Computed values

## melt-quenched amorphous Al₂₄Zr₈.₉Sr₇.₁Y₄.₅O₃₁.₁N₂₄.₄
r²SCAN with HSE06's shift results
remark: a learned potential made the glass
calculated Tauc band gap: 3.614 eV
refractive index at 633 nm: 2.073